First-principles data

According to PBE+D3(BJ), MoReS2Se2 (Cm) has a formation enthalpy of -0.6 eV per atom. At the TPSS level, ScLiS₂ (P-6m2, No. 187) shows a computed band-gap energy of 1.1 eV. According to PBE+D3(BJ), a sheet of InSe has a computed lowest direct bandgap of 1.708 eV. According to PET-OMat-S (machine-learned potential), Nb2HfCN2 (I4/mmm) has a volume of 12 Å^3/atom. At the SCAN level, Sn2SiGe (P2/c) (2 + 2 superlattice) shows a N(E) within ~0.4 eV of EF of 0.181 states/eV per atom. According to LDA, a freestanding sheet of vanadium(IV) telluride (2L, θ = 180°, Te atop Te) has a magnetization M of 0.0 μ_B/atom. According to PET-OMat-S (machine-learned potential), Ni₆MoNb (P2₁/m, No. 11) ((2+2) SL) has a K0 of 219 GPa. At the AM05 level, NaLiBi2Te4 (I-4m2) (1 + 1 superlattice) shows a formation enthalpy of -0.5 eV per atom. At the SevenNet-l3i5 (machine-learned potential) level, hafnium germanate (Cmmm, No. 65) shows a formation enthalpy of -2.5 eV per atom. According to PBE+D3(BJ), SnZnO₂ (P4/nmm, No. 129) ((2+2) SL) has a volume of 15 Å^3/atom. According to PBE, GaCuSeS (I2₁2₁2₁, No. 24) ((3+3) SL) has a computed band-gap energy of 0.3 eV. In the lab, GaCuSeS (I-42d) shows an optical gap of 1.92 eV (absorption). According to PBE+D3(BJ), a freestanding sheet of GaInSeTe (double layer, 180° relative rotation, Se facing a hollow of the other layer) has an interlayer binding energy Eb of the two sheets of 0.309 J/m2.